Calculated properties

## interstitial S atom in the subsurface layers of the Al/Co-terminated CoAl(110) slab, S coverage of 1.5 atoms/nm², most favorable site 2.15 to 4.3 Å beneath the surface
rev-vdW-DF2 results
remark: magnetic, but relaxed without spin; metastable, as a structure with a displaced host atom lies lower
Δr_max (host atoms): 1.17 angstrom
lattice distortion energy of the host: 3.69 eV

## F dopant at the O site of amorphous Ga-Zn-O with cation ratio Ga:Zn = 1:2, EF at the conduction band edge, referenced to half the total energies of F2 and O2
HSE06 (relaxed in HSE06) results
remark: a learned potential made the glass; not checked against measurements
formation energy standard deviation among defect sites, charge +1: 0.31 eV

## hydroxylated (-111) surface of monoclinic HfO2 with 2.3 terminal and 2.3 bridging OH groups per nm², N atom (in C4H12N2Zr; bonded to 2 C and Zr) of the adsorbed product of the step O-H* + O-Zr(NMe2)3* → (O)2Zr(NMe2)2* + HNMe2 (earlier: Zr(NMe2)4 binds at O-H and loses NMe2 as HNMe2), θ = 0.76 nm⁻²
r2SCAN ΔSCF on r2SCAN+rVV10 geometries results
remark: its lab check passed, but had no case like this; the product may have lower forms
N 1s binding energy (referenced to the vacuum level of the adsorbate-free surface, calibrated to one measured line): 402.61 eV

## α-gallium nitride, (Ge(Ga)–Li(Ga)) defect complex, total magnetic moment 2 μB for q = +1 and 1 μB for q = 0
HSE06 results
remark: the carrier changes its orbital on the way; from an extrapolated curve; such barriers missed their lab check, and real ones can be far lower
height of the crossing point above the initial-state minimum in the configuration coordinate diagram, electron capture at q = +1: 1.80 eV
nonradiative electron capture barrier in the Marcus approximation, charge state +1 before capture: 2.17 eV
hole capture barrier Eb (classical, CCD, initial charge state q = 0): 0.06 eV
hole capture barrier from Marcus theory (initial charge state 0): 0.06 eV

## CH3N(CH)CH3* dissociation to CH3N(CH)CH2* + H* on the RuAl(110) surface exposing both Al and Ru
rev-vdW-DF2 results
length of the breaking C-H bond in the transition state: 1.50 angstrom
absolute value of the transition-state imaginary frequency, frozen slab: 833 cm-1
transition-state net Bader charge of the adsorbate: -0.24 e
zero-point energy correction to the forward activation energy: -0.12 eV

## amorphous In-Ga oxide (In:Ga = 2:1), O atom (bonded to 2 In and 1 Ga; 2.92 Å from the defect) at an O vacancy (charge 0; the missing O was bonded to 2 In and 1 Ga; nearest metals Ga at 1.7 Å, In at 1.9 Å, In at 2.4 Å, In at 3.0 Å and Ga at 3.1 Å)
HSE06 on r2SCAN geometries results
remark: such values missed their lab check; a learned potential made the glass
electric quadrupole coupling constant C_Q of the O-17 nucleus: 5.62 MHz

## beryllium telluride (BeTe) (#216), cleavage along the (111) plane, complementary Be- and Te-terminated surfaces, initial interplanar distance 2.45 Å at the cleavage plane
PBEsol on rescaled r2SCAN geometries results
remark: not checked against measurements
ideal cleavage strength (rigid separation, estimated at the opening where the r2SCAN stress peaks): 13.5 GPa

## perovskite-type BaTiO3 with 2 Ba replaced by K and 1 O removed, per 8 formula units, lowest-energy config. found, stress = 0, SG Cm, pseudocubic a ≤ b ≤ c
PBEsol results
remark: not checked against measurements; the cell is polar, so this may be a frozen ferroelectric's response; includes local shifts around the defects
P_ion (formal charges): 22.1 μC cm⁻²

## cubic yttrium oxide, Ge(Y) center, on Y bonded to 6 O at 2.28 Å on average, magnetization 1 μB per cell at charge 0 and 0 μB per cell at charge -1
HSE06 + one-dimensional multiphonon theory results
remark: one charge is never the lowest (negative U); one vibration describes it poorly; such values missed their lab check badly, and real capture can be far faster
electron trapping cross-section at room temperature, direct multiphonon mechanism, trap charge 0 before capture: 4.3e-18 cm²
electron trapping cross-section at 150 K, direct multiphonon mechanism, trap charge 0 before capture: 2.8e-18 cm²
electron trapping cross-section at 450 K, direct multiphonon mechanism, trap charge 0 before capture: 9.1e-18 cm²
direct multiphonon electron capture coefficient at room temperature for the defect in charge state 0: 7e-11 cm³/s
Eσ for electron capture near 300 K, initial charge state q = 0: 0.04 eV

## V_N–F pair near the SiO2/GaN heterointerface on the polar faces, at a depth of 5.9 Å in GaN, measured from interface 2 between its N face (000-1) and SiO2
HSE06 results
remark: one site in one model; not checked against measurements
binding energy of F (positive for bound) referenced to the F interstitial 4.9 Å deep in GaN, EF at midgap of GaN: 4.70 eV
F trapping energy relative to the F interstitial 4.9 Å into GaN (positive = bound), EF = EC of GaN: 2.24 eV

## solid Mn(C3HF4)(CO)5 (C3HF4 has SMILES FC(F)=[C-]C(F)F), molecular crystal, space group P21/c, 4 formula units per primitive cell
PBE0-D4//rev-vdW-DF2 results
remark: the same calculation in rev-vdW-DF2 missed its lab check on differences between like compounds
magnitude of the static lattice energy (vibrations neglected): 80.5 kJ/mol
ΔH_subl at T = 298 K: 75.4 kJ/mol
dispersion component (D4) of the static energy of sublimation: 81.8 kJ/mol

## Zn diffusion along the (21-31) twin boundary in hcp Ru
r²SCAN results
remark: this method missed its lab check
ΔE for moving the solute from its most stable bulk Ru site to the segregation site (negative = downhill): -0.62 eV

## tantalum disilicide (TaSi2) (#180), C40 crystal, stretched in the [2-1-10] direction, cell otherwise free to relax
RPBE results
remark: not checked against measurements
engineering strain corresponding to the ideal tensile strength: 17.5 %

## zircon-type hafnium silicate, Sc(Hf) center, charge +1, spin 1, about C1 symmetry, nucleus: O with 1 Si at 1.65 Å and 2 Hf at 2.18 to 2.28 Å, 4.39 Å from the atom with the most spin
r2SCAN on HSE06 geometries results
remark: a lower, rearranged state exists
oxygen-17 quadrupole coupling constant (QCC): 3.08 MHz
net spin within the atom's Voronoi cell: 0.238 electrons

## isolated Mn adatom on W(110) with a 0.5 ML (2×1) overlayer of O occupying threefold hollow sites, adsorbate–surface reactions permitted
RPBE results
remark: the same calculation in r2SCAN+rVV10 missed its lab check; it reacts with the surface, and a lower structure may well be missing
single-atom adsorption strength relative to the gas-phase atom (higher = more strongly bound): 2.17 eV

## gaseous Nb(SiH3)Cl4, name: tetrachloro(silyl)niobium
binary-encounter-Bethe (BEB) theory on G0W0 levels//ωB97X-D3(BJ) results
remark: not checked against measurements
electron-impact total ionization cross section (TICS) at 10 eV: 0.0658 Å²
electron-impact total ionization cross section (TICS) at 12 eV: 0.501 Å²
electron-impact total ionization cross section (TICS) at 15 eV: 3.52 Å²
electron-impact total ionization cross section (TICS) at 20 eV: 9.47 Å²
electron-impact total ionization cross section (TICS) at 30 eV: 16.9 Å²
electron-impact total ionization cross section (TICS) at 50 eV: 22.2 Å²